non-crystalline In-Zn oxide of metal composition In:Zn = 5:1, O atom (bonded to 3 In and 1 Zn; 2.86 Å from the defect) at interstitial H (charge -1; as H on metal; nearest metals Zn at 1.7 Å, In at 1.9 Å, In at 2.3 Å, In at 3.1 Å and In at 3.4 Å)
functional: HSE06 on r²SCAN geometries
remark: such values missed their lab check; a learned potential made the glass; usually not the lowest form at this charge
quadrupole coupling C_Q of ¹⁷O: 1.37 MHz

non-crystalline Ga-Zn oxide of metal composition Ga:Zn = 2:1, O atom (neighbours Ga at 1.81 Å (which has 4 O), Ga at 1.85 Å (4 O), Ga at 2.17 Å (4 O); 2.59 Å from the defect) at an O vacancy with one H 2.6 Å away (charge -1; as H on metal; the missing O was bonded to 3 Ga; the metals nearest to the vacant site are Ga at 1.4 Å, Ga at 1.6 Å, Ga at 2.2 Å, Ga at 3.4 Å and Zn at 3.4 Å)
functional: LAK on r²SCAN geometries
remark: such values missed their lab check; a learned potential made the glass; metals trap two of the electrons
quadrupole coupling C_Q of ¹⁷O: -5.26 MHz
field-gradient asymmetry η: 0.85

ZrO₂:Ge,Sn (6.25 and 6.25 cat%, respectively) in the monoclinic P21/c phase, fully relaxed Zr₂₈Ge₂Sn₂O₆₄ supercell, one special quasi-random structure
functional: r²SCAN+rVV10
remark: not checked against measurements
shortest edge of the pseudocubic cell: 5.122 Å
middle edge of the pseudocubic cell: 5.133 Å
longest edge of the pseudocubic cell: 5.369 Å

gas-phase protolysis NbH3Cp2 + HCOOH → NbH3(HCOO)Cp + CpH
functional: transition-state theory with Eckart tunneling on ωB97M-V//ωB97X-D3(BJ)
remark: this method missed its lab check on rates; part of the path wasn't followed, so the barrier may be higher
log10 of the rate constant in cm³ molecule⁻¹ s⁻¹ (100 °C, high-pressure limit): -36.5
log10 of the rate constant in cm³ molecule⁻¹ s⁻¹ (200 °C, high-pressure limit): -31.7
log10 of the rate constant in cm³ molecule⁻¹ s⁻¹ (300 °C, high-pressure limit): -28.6
log10 of the rate constant in cm³ molecule⁻¹ s⁻¹ (400 °C, high-pressure limit): -26.3

N-doped Σ3 (112)[11̄0] symmetric tilt grain boundary of fcc Ir, interstitial solute, areal density 1.38 nm⁻²
functional: DFT (r2SCAN)
shortest N-Ir distance: 1.97 Å
Bader charge of the N solute: -0.93 e
expansion normal to the boundary, relative to the clean one: 0.07 Å

SiH₄* dissociation into SiH₃* and H* on Si-terminated Mo₃Si(110) with 8.9 preadsorbed Cl atoms per nm², surface cell area 1.35 nm²
functional: optB88-vdW//rev-vdW-DF2
remark: the same calculation in rev-vdW-DF2 missed its lab check on clean surfaces' barriers; the layer rearranges into a higher form than its reference, and a lower one may exist; it binds differently on the clean surface
energy of the transition state less that on the clean surface, both relative to the gas: 2.21 eV

transition state for conversion of Rh(CH₃O)F₅ and CH₃OH into Rh(CH₃O)₂F₄ and HF by homogeneous vapor-phase protonolysis, quartet (S = 3/2) route
functional: ωB97X-D3(BJ)
Rh-F distance (breaking bond): 2.69 Å
Rh-F Mayer bond order (breaking bond): 0.14
H-O distance (breaking bond): 1.71 Å
H-O Mayer bond order (breaking bond): 0.05
Rh-O distance (forming bond): 2.91 Å
Rh-O Mayer bond order (forming bond): 0.09

decomposition of adsorbed W(CO)₄ to adsorbed W(CO)₃ and adsorbed CO on the W(110) surface
functional: RPBE//rev-vdW-DF2
remark: this method puts whole depositions too far uphill; a ligand is bound by another atom than usual
reaction energy (each species adsorbed separately): -0.21 eV